Computed values

LaGaSiN in P4/nmm; r2SCAN; volumetric mass density: 5.828 g/cm3; average nearest-neighbor distance: 2.066 angstrom; a: 4.189 angstrom; unit-cell edge length c: 8.143 angstrom; mean bond length between the Ga site and its 4 nearest neighbours: 2.470 angstrom
monoclinic ordered HfS$_{1.5}$Se$_{0.5}$ in Pm, monoclinic; r²SCAN+rVV10; volumetric mass density: 6.362 g/cm3; average nearest-neighbor distance: 2.560 angstrom; a: 5.989 angstrom; b lattice parameter: 3.660 angstrom; unit-cell edge length c: 6.336 angstrom; conventional-cell β: 90.12 degrees
tetragonal iron thiogallate in P$\bar{4}$2m, tetragonal; r2SCAN (remark: not the ground state); volumetric mass density: 3.670 g/cm3; average nearest-neighbor distance: 2.297 angstrom; a: 5.170 angstrom; unit-cell edge length c: 5.477 angstrom; mean bond length between the S site and its 3 nearest neighbours: 2.303 angstrom
monoclinic LiYS$_2$ in P2/m, monoclinic; r2SCAN; volumetric mass density: 2.998 g/cm3; average nearest-neighbor distance: 2.522 angstrom; a: 6.579 angstrom; b lattice parameter: 3.939 angstrom; unit-cell edge length c: 6.861 angstrom; conventional-cell β: 94.62 degrees